Computed values

1. wurtzite AlN with substitutional Zn on 12.5% of cations, charge-compensated by N vacancies on 4.17% of the N sublattice, zero pressure, one Al₄₂Zn₆N₄₆ SQS: HSE06 (remark: this method missed its lab check) calculated electronic band gap (counting any defect levels) 2.26 eV